Simulation summary

Crystal & Symmetry & Case & Method & Remark & Result \\
\hline
shorted parallel-plate capacitor made of (0001)-oriented WZ Al0.67Sc0.33N and (111)-oriented, silicon-terminated CoSi2 electrodes & - & 8 cation planes thick, ordered alloy with zigzag chains of the rarer cation, fluorite-type CoSi2 strained to fit the film, abrupt single-domain model & RPBE on r²SCAN+rVV10 geometries & not checked against measurements; an electrode reconstructed & through-thickness electric field in the film (positive along P, negative against it) 0.9 MV/cm \\
Si2ON2 & Cmc21 & Li on Si's site & r²SCAN with HSE06 band edges & the host's gap may be too narrow; the carriers probably lie mostly on the host's atoms & trap level Et − Ev (1+/0) 1.33 eV; trap depth Ec − Et (1+/0) 5.29 eV \\
GeO2-covered Ge(110) & - & O atom (bonded to 2 Ge at 1.74 to 1.79 Å with an angle of 132°; 0.1 Å into the amorphous GeO2 from the interface) in a stack & HSE06 & one small model of the interface & ground-state IAO charge of O -0.83 e \\
gas-phase dissociative ionization e⁻ + SiMe(OSiH3) → SiMe⁺ + SiH3O + 2 e⁻ & - & - & CCSD(T)//ωB97X-D3(BJ) & not checked against measurements & thermodynamic threshold energy at 0 K 12.46 eV \\
the gas-phase dissociation SbOBr2 → SbBr2 + O & - & - & B2GP-PLYP-D3(BJ)//ωB97X-D3(BJ) & not checked against measurements & ΔE_diss(0 K) 2.79 eV \\
cation-anion co-doped bulk AlN in the graphite-like hexagonal phase (sheets held planar, Be replacing 8.33% of cations and O replacing 8.33% of anions) & - & stress-free, one quasi-random Al44Be4N44O4 cell & r²SCAN+rVV10 & - & ECN of O 4.0; mean bond distance of O to its bonded neighbours 1.927 Å \\
gaseous Os(OH)2 & - & name: dihydroxoosmium & B2GP-PLYP-D3(BJ)//ωB97X-D3(BJ) & not checked against measurements; a ground state's spin is unsure; not a one-electron transition, so may not be a spectrum's first strong band & IP_vert 8.28 eV \\
Ru(EtCp)2 adsorbed on bare anatase TiO2(101) & - & coverage 0.52 per nm², intact & RPBE-D3//r²SCAN+rVV10 & not checked against measurements & adsorption energy, defined as E(adsorbate/surface) − E(surface) − E(free adsorbate) -0.93 eV \\
amorphous indium zinc oxide with an atomic In:Zn ratio of 1:5 & - & O atom (bonded to 4 Zn; 3.25 Å from the defect) at an O vacancy holding two H (charge +2; as one H on metal and a hydroxyl; the missing O was bonded to 3 In; nearest metals In at 2.1 Å, In at 2.2 Å, In at 2.9 Å, Zn at 3.5 Å and In at 3.6 Å) & r2SCAN & such values missed their lab check; a learned potential made the glass & ¹⁷O quadrupolar coupling constant C_Q -2.03 MHz; asymmetry ηQ of the quadrupole coupling tensor 0.57 \\
cubic ordered Si0.5Ge0.5 & F-43m & PKA on the Ge sublattice, bonded to 4 Si, 144-atom cell at 0 K, kicked along [0.32 -0.48 1], 26° from pointing at a bonded neighbour, on a line that passes 1.1 Å from the Si atom 2.2 Å ahead, one trajectory after a recoil of 17.2 eV & RPBE on r²SCAN geometries & not checked against measurements & excess energy of the relaxed damaged cell over the undamaged cell 5.65 eV \\
atomic Si adlayer on Al-terminated θ-CuAl2(001) & - & 1.46 nm² cell & rev-vdW-DF2 & - & work function for an areal density of 8.2 adsorbates per nm² 4.70 eV; work function for an areal density of 13.7 adsorbates per nm² 4.66 eV; average QTAIM (Bader) charge per adsorbate at 13.7 nm⁻² -0.40 e; work function for an areal density of 19.2 adsorbates per nm² 4.43 eV \\
amorphous indium gallium oxide with an atomic In:Ga ratio of 3:1 & - & 18 Ga atoms, defect-free, quenched sample 2 & HSE06 on r²SCAN geometries & such values missed their lab check; a learned potential made the glass & mean absolute ⁷¹Ga quadrupolar coupling constant C_Q over all sites 16.0 MHz; average magnitude of C_Q(⁷¹Ga) for the 12 Ga atoms bonded to 4 O 17.0 MHz; average magnitude of C_Q(⁷¹Ga) for the 6 Ga atoms bonded to 5 O 14.0 MHz \\
step in which adsorbed CH3CHC and adsorbed O react to give adsorbed CH2CHC and adsorbed OH on Co(0001) & - & - & harmonic transition-state theory on RPBE//rev-vdW-DF2 & - & log10 of the forward rate constant in site⁻¹ s⁻¹ at 200 °C and unit coverages 2.0; log10 of the forward rate constant in site⁻¹ s⁻¹ at 300 °C and unit coverages 3.8; log10 of the forward rate constant in site⁻¹ s⁻¹ at 400 °C and unit coverages 5.1; log10 of the reverse rate constant in s⁻¹ at 300 °C, per site at unit coverages 9.1 \\
an SnS-type monolayer of GeSe & - & at -2% strain along the armchair axis with the other axis held, uniform polarization reversal at fixed lattice, s is the path length over all atoms & r²SCAN+rVV10 & not checked against measurements; the gap closes away from the polar form, so it's sensitive to the k-mesh & E(s = 0.15 Å) − E(s = 0) 33.3 meV per 4-atom cell; E(s = 0.37 Å) − E(s = 0) 232.5 meV per 4-atom cell; E(s = 0.56 Å) − E(s = 0) 328.3 meV per 4-atom cell; E(s = 0.82 Å) − E(s = 0) 227.9 meV per 4-atom cell; E(s = 0.99 Å) − E(s = 0) 210.4 meV per 4-atom cell \\
reaction Al(EtCp)I2* → Al(EtCp)I* + I* on Al/Co-terminated CoAl(110) & - & - & harmonic transition-state theory on optB88-vdW//rev-vdW-DF2 & the same calculation in rev-vdW-DF2 missed its lab check on barriers; the barrier may be far too high, as the path may not begin at the reactant's lowest pose & log10 of the reverse rate constant in s⁻¹ at 300 °C, per site at unit coverages 5.7; log10 of the reactive sticking coefficient at 300 °C 0.0 \\
Si52N56H16 model of Si-rich a-SiN:H with 13% hydrogen content & - & reaction Si-N + NH3 → Si-NH2 + H-N of one molecule with one Si-N bond, at one 1.75 Å bond picked for a low transition state, with the attacked Si bonded to 3 N and 1 Si, and the leaving N to 1 H and 2 Si at angles of 109° and 123° to the bond & PBE0-D3(BJ) on r²SCAN+rVV10 geometries & the same calculation in r2SCAN+rVV10 missed its lab check on reaction energies; the glass is a bond-switching model; the attacked bond doesn't fully break & ΔEr with respect to the isolated gas molecule and the empty glass host (exothermic if < 0) -0.49 eV \\
the third transition state in the aqueous cleavage of the Si-N bond of SiF3-N(SiH3)2 (a cluster model of silicon nitride) by HF with HCl & - & 3 further explicit waters, etchant at 1 mol/L, its parts already together, associative path; at this point: Si-O forms and H transfer & B3LYP-D4/C-PCM & - & Si-N bond distance (bond to the leaving group) 1.954 Å; magnitude of the unstable-mode frequency 71 1/cm; r(Si–O, forming) 3.012 Å; angle of the bond being formed to the leaving-group bond 85 deg \\
4H-SiC & P63mc & Ta on Si's site, on the 2a site with 4 C neighbours at a mean 1.88 Å & HSE06 & a lower state may be missing; a further charge may be stable & most positive thermodynamically stable charge state 1 e \\
gaseous HfCl2(OH)⁻ & - & singlet, anion of: dichloro(hydroxo)hafnium & ωB97X-D3(BJ) & - & ZPVE 0.364 eV; smallest harmonic wavenumber 57 1/cm; highest harmonic vibrational frequency 3762 1/cm \\
isolated neutral Ni–W atom pair & - & lowest electronic state found, spin-unrestricted & scalar-relativistic r²SCAN & - & number of spin-up minus spin-down electrons with the atoms 0.35 Å apart 2; number of spin-up minus spin-down electrons with the atoms 0.4 Å apart 2; number of spin-up minus spin-down electrons with the atoms 0.45 Å apart 2; number of spin-up minus spin-down electrons with the atoms 0.5 Å apart 2; number of spin-up minus spin-down electrons with the atoms 0.6 Å apart 4; number of spin-up minus spin-down electrons with the atoms 0.7 Å apart 4 \\
Al(CH3)2Br adsorbate on the Al/Sc-terminated Al3Sc(111) facet & - & - & detailed balance with unit sticking on r²SCAN+rVV10//rev-vdW-DF2 & the same calculation in rev-vdW-DF2 missed its lab check on binding energies; some starts fell apart, so it may be short-lived & log10(k_des/s⁻¹) at 200 °C 1.8; log10(k_des/s⁻¹) at 300 °C 4.5; log10(k_des/s⁻¹) at 400 °C 6.4 \\
interstitial H in amorphous In-Zn oxide (In:Zn = 1:2) & - & 156-atom sample no. 6 & HSE06 + transition-state theory with r²SCAN prefactors & a learned potential made the glass; the activation energy is too high, to judge by measurements & activation energy for defect diffusion (charge +1, 100–400 °C) 1.25 eV; log₁₀(D₀ / cm² s⁻¹) for charge state +1, 100–400 °C -0.6 \\
otherwise H-covered Si(001)-2×1 & - & reaction H2O(g) → OH* + H* (dissociative adsorption) at the two atoms of one dimer (bare Si and bare Si), 2.36 nm² cell & RPBE//r²SCAN+rVV10 & not checked against measurements & precursor-state adsorption energy before reaction (negative = bound) -0.35 eV; energy change on going from the separated reactants to the product -2.22 eV \\
gaseous Ni(CO)2(SMe2) & - & name: dicarbonyl(dimethyl sulfide)nickel & B2GP-PLYP-D3(BJ)//ωB97X-D3(BJ) & not checked against measurements; the double hybrid and the other functionals disagree; an electronic state is unsure & IP_vert 8.94 eV \\
the gas-phase reaction Al(iPr-amd)(C2H5)2 → AlH(iPr-amd)(C2H5) + C2H4 & - & iPr-amd: N,N'-diisopropylacetamidinate & CCSD(T)//PBE0-D3(BJ) & the same calculation in ωB97M-V missed its lab check & reaction enthalpy at 298 K 117.7 kJ mol⁻¹ \\
bare Cu2O(111) & - & ordered monolayer of the phosphonic acid C2H7O3P (R-PO(OH)2 → RPO3H* + H*, R = ethyl, H* on a surface anion), 3.23 molecules per nm², 1 per cell & rev-vdW-DF2 & a non-stoichiometric surface may be more stable; includes a rearrangement of the surface & avg. no. of bonds to substrate 1 per molecule; O_ads–Cu_surf bond distance 1.85 Å \\
α-quartz silicon(IV) oxide & - & substitutional Sc impurity at the Si site, charge 0, spin 1/2, about C1 symmetry, nucleus: O with 1 Si at 1.67 Å and 1 Sc at 2.11 Å, with the most spin & HSE06 & HSE06, which gave the structure, may spread the hole too far & smallest-magnitude principal value of the ¹⁷O hyperfine tensor 78.5 MHz; intermediate-magnitude principal value of the ¹⁷O hyperfine tensor 79.6 MHz; ¹⁷O A-tensor eigenvalue of largest magnitude -289 MHz; core-polarisation term of the isotropic ¹⁷O HFCC 103 MHz \\
gas-phase electron-impact dissociative ionization Ta(SH) + e⁻ → SH⁺ + Ta + 2e⁻ & - & - & r²SCAN-D4//ωB97X-D3(BJ) & not checked against measurements; a ground state's spin is unsure; an atom's spin-orbit lowering may be too small & thermodynamic threshold energy at 0 K 13.99 eV \\
the reaction CH2OH* → CH2* + OH* on Si-terminated tetragonal WSi2(112) & - & - & harmonic transition-state theory on r²SCAN+rVV10//rev-vdW-DF2 & the same calculation in rev-vdW-DF2 missed its lab check on barriers; the surface itself rearranges & log10 of the reverse rate constant in s⁻¹ at 300 °C, per site at unit coverages -9.7 \\
V & Im-3m & slip by 1/2[1-11] on (110) & LDA on r²SCAN geometries & not checked against measurements & γ_usf with in-plane atomic positions held fixed and relaxation along the plane normal 757 mJ/m² \\
CH3NHCHCH2_ads on rhodium (111) & - & - & detailed balance with unit sticking on rev-vdW-DF2 & this method missed its lab check on binding energies & log10(k_des/s⁻¹) at 200 °C -2.2; log10(k_des/s⁻¹) at 300 °C 1.4; log10(k_des/s⁻¹) at 400 °C 3.9 \\
gas-phase dissociative ionization e⁻ + AlMe2(iPr) → AlMe2⁺ + iPr + 2 e⁻ & - & - & r²SCAN-D4//ωB97X-D3(BJ) & not checked against measurements & thermodynamic threshold energy at 0 K 8.99 eV \\